DFT results

Li4TiF7 in Imm2 by r2SCAN+U => magnetisation 0.081 T
U$_2$AsN$_2$ in P-3m1, No. 164 by r2SCAN => magnetisation 0.40 T, spin polarisation at Fermi level 100 %
ScZrCo$_{10}$ in Pmmm, No. 47 by r2SCAN => magnetisation 1.15 T, spin polarisation at Fermi level -51 %
KMoH$_2$Br$_8$ in P-1, No. 2 by r2SCAN+U+rVV10 => magnetisation 0.034 T
UCo$_4$Sn in F-43m, No. 216 by r2SCAN => magnetisation 0.52 T, spin polarisation at Fermi level -86 %
Tl$_3$InNp$_2$S$_6$ in C2/m, No. 12 by r2SCAN+rVV10 => magnetisation 0.30 T, spin polarisation at Fermi level 100 %
MgMnV$_2$O$_6$ in C2/c, No. 15 by r2SCAN+U => magnetisation 0.71 T
Co$_5$NiAl$_6$ in Cmmm, No. 65 by r2SCAN => magnetisation 0.006 T, spin polarisation at Fermi level -10 %
CrNi$_7$ in P4/mmm, No. 123 by r2SCAN => magnetisation 0.12 T, spin polarisation at Fermi level -76 %
BaHgPaBr$_6$ in P-31c, No. 163 by r2SCAN+rVV10 => magnetisation 0.031 T
MnNi$_4$Zn in C2/m, No. 12 by r2SCAN => magnetisation 0.93 T, spin polarisation at Fermi level -43 %
Rb$_3$Ce(PO$_4$)$_2$ in P-3m1, No. 164 by r2SCAN+U => magnetisation 0.049 T